First-principles data

Task: estimate the DFT (r2SCAN) result for Ba<sub>2</sub>Rh<sub>3</sub>PtSn<sub>4</sub> (P-4m2, #115).
Answer: absorption cross section per unit volume of a small sphere in water from 400 to 700 nm 29 μm²/μm³ and absorption cross section per unit volume of a small sphere in water from 700 to 1350 nm 6.7 μm²/μm³

Q: What does r²SCAN+rVV10 give for C<sub>5</sub>H<sub>6</sub>ClN<sub>3</sub>O (Pnma, #62)?
A: The calculated minimum direct band gap is 4.05 eV.

Q: What does DFT (r2SCAN) give for PuMg<sub>2</sub>As<sub>2</sub> (P-3m1, #164)?
A: The nearest-neighbour Mg–As distance is 2.63 Å and the nearest-neighbour Pu–As distance is 3.08 Å.

Task: estimate the r²SCAN+rVV10 result for RbOsCl<sub>2</sub>F<sub>6</sub> (Pmmn, #59).
Answer: E<sub>coh</sub> (SOC) 3.61 eV per atom

Q: What does DFT (r2SCAN) give for Y2Ni3PtIn2 (P3m1)?
A: The ⟨q<sub>Bader</sub>⟩(Y) is 1.69 e, the ⟨q<sub>Bader</sub>⟩(Ni) is -0.71 e, the ⟨q<sub>Bader</sub>⟩(Pt) is -1.52 e and the ⟨q<sub>Bader</sub>⟩(In) is 0.13 e.

Q: What does r²SCAN+rVV10 give for KNaPaBr6 (P-31c)?
A: The Pa spin moment magnitude (with SOC) is 0.90 Bohr magnetons and the total m<sub>s</sub> (with SOC) is 0.94 μB per formula unit.

Task: estimate the DFT (r2SCAN) result for SrGa<sub>2</sub>SnO<sub>6</sub> (R-3, #148).
Answer: V/N 14 Å³ per atom

Task: estimate the DFT (r2SCAN) result for AgIn<sub>2</sub>Ga<sub>9</sub> (P4/mmm, #123).
Answer: formation energy per atom 0.1 eV per atom